HfTiN2 [R-3m] was studied in DFT (r2SCAN), where its G equals 178 GPa and its E-modulus equals 439 GPa.
Within DFT (r2SCAN), cubic Laves phase HfZn<sub>2</sub> is found to have a G of 76 GPa and an E-modulus of 189 GPa.
Within DFT (r2SCAN), cubic TaMnCo<sub>4</sub> [No. 216] is found to have a G of 82 GPa and an E-modulus of 217 GPa.
Within DFT (r2SCAN), CaNi4As3 [Pnma] is found to have a G of 34 GPa and an E-modulus of 91.7 GPa.
monoclinic MgAl<sub>10</sub>O<sub>16</sub> [No. 8] was studied in DFT (r2SCAN), where its G equals 111 GPa and its E-modulus equals 282 GPa.
Within r²SCAN+rVV10, double perovskite Sr<sub>2</sub>InTaO<sub>6</sub> is found to have a G of 81 GPa and an E-modulus of 209 GPa.
Within r²SCAN+rVV10, trigonal AgPt<sub>2</sub>Se<sub>3</sub> [No. 164] is found to have a G of 26 GPa and an E-modulus of 69 GPa.
Within DFT (r2SCAN), orthorhombic Fe<sub>2</sub>NiB [No. 62] is found to have a G of 89 GPa and an E-modulus of 233 GPa.
Within r²SCAN+U, double perovskite Mn<sub>2</sub>CrSbO<sub>6</sub> is found to have a G of 94 GPa and an E-modulus of 243 GPa.
Within DFT (r2SCAN), monoclinic Y<sub>2</sub>P<sub>4</sub>O<sub>13</sub> [No. 15] is found to have a G of 39 GPa and an E-modulus of 96 GPa.
HfCoGa [P-62m] was studied in DFT (r2SCAN), where its G equals 78 GPa and its E-modulus equals 200 GPa.
Within r²SCAN+rVV10, monoclinic Ag<sub>2</sub>ZnSiO<sub>4</sub> [No. 7] is found to have a G of 18 GPa and an E-modulus of 52 GPa.
Within DFT (r2SCAN), NaAlPH [P63mc] is found to have a G of 31 GPa and an E-modulus of 75 GPa.
Within r²SCAN+rVV10, monoclinic K<sub>3</sub>YF<sub>6</sub> [No. 14] is found to have a G of 14 GPa and an E-modulus of 38 GPa.
Ca2PN3 [Cmce] was studied in DFT (r2SCAN), where its G equals 76.7 GPa and its E-modulus equals 192 GPa.
cubic V<sub>4</sub>SiSe<sub>4</sub>S<sub>4</sub> [No. 216] was studied in DFT (r2SCAN), where its G equals 40 GPa and its E-modulus equals 97 GPa.